Q: What does r²SCAN give for BaCsSbF₆ (P3)?
A: The nearest-neighbour Sb–F distance is 2.04 Å, the nearest-neighbour Ba–F distance is 2.67 Å and the nearest-neighbour Cs–F distance is 2.87 Å.

Q: What does r²SCAN give for Ag₂Ba₅P (C2/c)?
A: The nearest-neighbour Ba–P distance is 3.15 Å and the nearest-neighbour Ba–Ag distance is 3.33 Å.

Task: estimate the r²SCAN result for Ti₄ScBiBa₄O₁₅ (Cmmm).
Answer: nearest-neighbour Ti–O distance 1.91 Å, nearest-neighbour Sc–O distance 2.00 Å, nearest-neighbour Bi–O distance 2.76 Å and nearest-neighbour Ba–O distance 2.81 Å

Task: estimate the r²SCAN result for CoFe₆ (R3̄m).
Answer: Fe–Fe nearest-neighbor distance 2.42 Å and nearest-neighbour Fe–Co distance 2.45 Å